2H-MoS₂, Pd substitutional on Mo (PdMo) by DD-RSH-CAM (remark: a less sure level; less sure for a partly filled d or f shell; a charge may not be stable) => donor level (+1/0) above Ev 0.01 eV, donor level (+1/0) below Ec 1.46 eV
monoclinic ZrO2 [P21/c], Si on Zr's site, net spin 1 μB at charge -1 and 0 μB at charge -2 by DFT (r2SCAN) (remark: one charge would lose its carrier to a band; this method missed its lab check) => double acceptor level (-1/-2) above Ev 4.20 eV, double acceptor level (-1/-2) below Ec -0.04 eV
wurtzite AlN [P63mc], interstitial Ti by G0W0@r2SCAN + r2SCAN relaxation energies (remark: a lower state may be missing; less sure for a partly filled d or f shell; an unsure finite-size correction; the host's gap may be too narrow; not converged with the cell's size; not checked against measurements) => transition level (+4/+3) above Ev 1.17 eV
h-BN [P6₃/mmc], Pd substitutional on B (PdB) by hybrid DFT (HSE06) (remark: less sure for a partly filled d or f shell; the host's gap may be too narrow) => triple acceptor level (-2/-3) above Ev 5.05 eV, triple acceptor level (-2/-3) below Ec 0.46 eV
molybdenum interstitial in hydrogenated silicon nitride glass (SiN:H), 20 at.% hydrogen, lowest-energy site per supercell, averaged over supercells by HSE06 on r2SCAN geometries (remark: not checked against measurements; the glass is a bond-switching model) => double donor level (+2/+1) above Ev 1.42 eV, donor level (+1/0) above Ev 2.82 eV
wurtzite ZnO [P63mc], Bi on Zn's site by r2SCAN with HSE06 band edges + a hydrogenic model with r2SCAN's band mass (remark: spin-orbit coupling matters here, and is left out; the host's gap may be too narrow) => donor level (+1/0) above Ev 2.51 eV, donor level (+1/0) below Ec 0.03 eV
extra Ga atom in organosilicate glass (SiCOH) with CH₂ as a quarter of its bridges, lowest-energy site per supercell, averaged over supercells by HSE06 on r2SCAN geometries (remark: not checked against measurements; the glass is a bond-switching model) => transition level (+3/+1) above Ev 0.29 eV, donor level (+1/0) above Ev 4.25 eV
substrate-free 1L 2H-MoSe₂ with one Sb adatom by rev-vdW-DF2 (remark: such values missed their lab check) => donor level (+1/0) above Ev 0.29 eV, donor level (+1/0) below Ec 1.21 eV, absolute (+1/0) transition level (vacuum level = 0) -5.25 eV, acceptor level (0/-1) above Ev 1.32 eV, acceptor level (0/-1) below Ec 0.17 eV, absolute (0/-1) transition level (vacuum level = 0) -4.21 eV
Si₂N₂O [Cmc2₁], Fe substitutional on Si (FeSi), most favourable atomic arrangement for each defect charge by DD-r2SCAN (remark: not checked against measurements) => acceptor level (0/-1) above Ev 1.78 eV, dε(0/-1)/dP, referenced to the VBM 18 meV/GPa, shift per unit pressure of the (0/-1) trap depth measured from the conduction band edge, EC − ET 45 meV/GPa
ordered In₀.₇₅Al₀.₂₅As [P4̄3m], P substitutional on Al (PAl), ordered alloy by hybrid DFT (HSE06) (remark: spin-orbit coupling matters here, and is left out; a charge may not be stable) => double donor level (+2/+1) above Ev 0.71 eV, double donor level (+2/+1) below Ec 0.33 eV, donor level (+1/0) above Ev 0.92 eV, donor level (+1/0) below Ec 0.12 eV
m-HfO₂, Sn–vacancy defect pair (SnHf–VO), most favourable atomic arrangement for each defect charge by hybrid DFT (HSE06) (remark: its two charges lie on unlike sites or axes; not checked against measurements) => transition level (+2/0) above Ev 3.04 eV, dε(+2/0)/dP, referenced to the VBM 0 meV/GPa, shift per unit pressure of the (+2/0) trap depth measured from the conduction band edge, EC − ET 0 meV/GPa
GaAs, Mn substitutional on Ga (MnGa) by hybrid DFT (HSE06) (remark: spin-orbit coupling matters here, and is left out; may be too deep; less sure for a partly filled d or f shell; this method missed its lab check) => acceptor level (0/-1) above Ev 0.22 eV, acceptor level (0/-1) below Ec 1.14 eV; vs experiment: GaAs (F-43m): defect level above the valence band = 98 meV (for Mn, acceptor activation energy, in p-type layer converted by annealing in hydrogen), defect level above the valence band = 0.112 eV (for Mn, acceptor, photoluminescence)
InN, H interstitial defect (Hᵢ) by HSE06 + a hydrogenic model with r2SCAN's band mass (remark: an unsure finite-size correction; this method missed its lab check) => donor level (+1/0) above Ev 0.68 eV, donor level (+1/0) below Ec 0.00 eV
monoclinic Ga₂O₃, Cr substitutional on Ga (CrGa), 4-coordinate Ga site, mean Ga–O bond length 1.84 Å, spin-only moments 1 μB (charge +2) and 2 μB (charge +1), charge +1 in a higher-lying local minimum by HISS (remark: this method missed its lab check) => double donor level (+2/+1) above Ev 1.23 eV, double donor level (+2/+1) below Ec 4.16 eV
Sb on Sn's site in free-standing monolayer 1T-SnSe2 by hybrid DFT (HSE06) (remark: such values missed their lab check) => donor level (+1/0) above Ev 0.70 eV, donor level (+1/0) below Ec 0.82 eV, absolute (+1/0) transition level (vacuum level = 0) -5.88 eV, acceptor level (0/-1) above Ev 1.23 eV, acceptor level (0/-1) below Ec 0.29 eV, absolute (0/-1) transition level (vacuum level = 0) -5.35 eV
γ-InSe [R3m], Si on Se's site, on the 3a site with 3 In neighbours at a mean 2.65 Å by hybrid DFT (HSE06) (remark: a less sure level) => acceptor level (0/-1) above Ev 0.58 eV, acceptor level (0/-1) below Ec 0.58 eV
4H-SiC [P6₃mc], B–O defect pair (BC–OC), most favourable atomic arrangement for each defect charge by hybrid DFT (HSE06) (remark: not checked against measurements) => donor level (+1/0) above Ev 2.42 eV, dε(+1/0)/dP, referenced to the VBM 16 meV/GPa, shift per unit pressure of the (+1/0) trap depth measured from the conduction band edge, EC − ET -14 meV/GPa
Ge on W's site in free-standing monolayer 2H-WS2 by rev-vdW-DF2 (remark: such values missed their lab check) => donor level (+1/0) above Ev -0.02 eV, donor level (+1/0) below Ec 1.89 eV, absolute (+1/0) transition level (vacuum level = 0) -5.95 eV, acceptor level (0/-1) above Ev 0.93 eV, acceptor level (0/-1) below Ec 0.94 eV, absolute (0/-1) transition level (vacuum level = 0) -5.00 eV
bixbyite In₂O₃ [Ia3̄], Si–O defect pair (Si_{In}–Oᵢ), most favourable atomic arrangement for each defect charge by DD-r2SCAN (remark: not checked against measurements) => double donor level (+2/+1) above Ev 1.01 eV, dε(+2/+1)/dP, referenced to the VBM -6 meV/GPa, shift per unit pressure of the (+2/+1) trap depth measured from the conduction band edge, EC − ET 41 meV/GPa
free-standing SnO monolayer with C at the O site by hybrid DFT (HSE06) (remark: such values missed their lab check) => acceptor level (0/-1) above Ev 1.76 eV, acceptor level (0/-1) below Ec 2.23 eV, absolute (0/-1) transition level (vacuum level = 0) -4.34 eV, double acceptor level (-1/-2) above Ev 2.98 eV, double acceptor level (-1/-2) below Ec 1.01 eV, absolute (-1/-2) transition level (vacuum level = 0) -3.12 eV
Si, Al–O defect pair (Al_{Si}–Oᵢ), most favourable atomic arrangement for each defect charge by DD-r2SCAN => transition level (+1/-1) above Ev 0.17 eV, dε(+1/-1)/dP, referenced to the VBM 23 meV/GPa, shift per unit pressure of the (+1/-1) trap depth measured from the conduction band edge, EC − ET -40 meV/GPa
α-CaF₂, P substitutional on Ca (PCa) by hybrid DFT (HSE06) (remark: the host's gap may be too narrow) => transition level (+3/+1) above Ev 4.31 eV, transition level (+3/+1) below Ec 5.14 eV, donor level (+1/0) above Ev 5.77 eV, donor level (+1/0) below Ec 3.67 eV, acceptor level (0/-1) above Ev 6.35 eV, acceptor level (0/-1) below Ec 3.09 eV
wurtzite BeO [P63mc], vacancy of Be, in its lowest form at each charge by DD-r2SCAN (remark: not checked against measurements) => acceptor level (0/-1) above Ev 2.98 eV, dε(0/-1)/dP, referenced to the VBM 3 meV/GPa, shift per unit pressure of the (0/-1) trap depth measured from the conduction band edge, EC − ET 48 meV/GPa
MgO, Ag interstitial defect (Agᵢ) by DD-RSH-CAM (remark: a lower state may be missing; less sure for a partly filled d or f shell; the host's gap may be too wide; this method missed its lab check) => double donor level (+2/+1) above Ev 1.99 eV, double donor level (+2/+1) below Ec 6.54 eV, donor level (+1/0) above Ev 7.10 eV, donor level (+1/0) below Ec 1.43 eV, acceptor level (0/-1) above Ev 7.75 eV, acceptor level (0/-1) below Ec 0.77 eV